Computed values

| Compound | Space group | System | Theory | Result |
|---|---|---|---|---|
| GaAlBN$_3$ | P3m1 | - | rev-vdW-DF2 | mean atomic volume 13.6 Å3/atom |
| HfTaNbC$_3$ | I4mm | - | LDA | calculated electronic band gap 0.00 eV |
| Ag2S | P212121 | - | MACE-MPA-0+D3(BJ) (machine-learned potential) | relative total energy (Cmcm phase taken as zero) 4.69 meV per atom |
| Tl$_3$Al | P$\bar{6}$m2 | external pressure of 1 GPa | LDA | average Fermi velocity 8.867 10⁵ m/s |